Formula	System	Method	IAO charge on Sb [e]	Intrinsic atomic orbital charge on the catecholate ligand [e]	Average OH ligand charge (IAO) [e]	Most positive H atomic charge (IAO) [e]
aqueous [Sb(C6H4O2)(OH)4]⁻	octahedral, singlet, ligand bound by 2 phenolic O; ligand, in any protonation state: catecholate	ωB97M-V/SMD//B3LYP-D4 with no outer waters	2.38	-1.21	-0.54	0.401